## (001) SnAg6Au5 surface in Immm, 18.4 Å thin film
HSE06 results
theoretical band-gap energy: 0.00 eV

## (001) ZnCuPd3 surface in Cmcm, 4.0 Å thin film
HSE06 results
theoretical band-gap energy: 0.00 eV

## (010) WScN3 surface in P21/m, 6.9 Å thin film
HSE06 results
theoretical band-gap energy: 2.38 eV

## LiHfRhPb in F-43m
EV93 results
theoretical band-gap energy: 1.22 eV

## Ni2CuAl4 in Cm
r²SCAN results
theoretical band-gap energy: 0.00 eV

## cadmium(II) bromide (CdBr2) in C2/m
HSEsol results
theoretical band-gap energy: 3.93 eV
experiment: CdBr2 (R-3m): band gap 4.5 eV

## PbZnSeTe in P3m1, sheet, 2 layers
SOGGA results
theoretical band-gap energy: 0.53 eV

## ZnCu6O8 in Fm-3m
PBEsol+DMFT results
theoretical band-gap energy: 0.00 eV

## As2OS2 in P1, nanosheet, 2 monolayers
HSE06+D3 results
theoretical band-gap energy: 2.54 eV

## GaZnNO in Pmc21
HSEsol results
theoretical band-gap energy: 2.68 eV

## (0001) Ni3Pt3Mo surface in P63/m, 4.3 Å thin film
HSE06 results
theoretical band-gap energy: 0.00 eV

## Nb2PdTeSe5 in Cm
HSE06 results
theoretical band-gap energy: 0.00 eV

## (010) HgIn4Se3 surface in Pmn21, 8.0 Å thin film
r²SCAN results
theoretical band-gap energy: 0.57 eV

## AgIn in Pmma
HSE03 results
theoretical band-gap energy: 0.00 eV

## AlGa3Se2S2 in Cm
r²SCAN+D3(BJ) results
theoretical band-gap energy: 1.59 eV

## KCsNH5 in Cm
r²SCAN results
theoretical band-gap energy: 3.60 eV